Compound  Space group  Functional  DOS within ~0.2 eV of E_F [states/eV per atom]  Modulus of rigidity (Hill average) [GPa]  Young's modulus (Voigt–Reuss–Hill average) [GPa]  Elastic stiffness coefficient c11 [GPa]  Elastic stiffness coefficient c12 [GPa]  Elastic stiffness coefficient c13 [GPa]
niobium indium tin carbide (Nb4InSnC2)  P-6m2  HSE06  0.375  101.6  255.4  302.7  86.80  128.0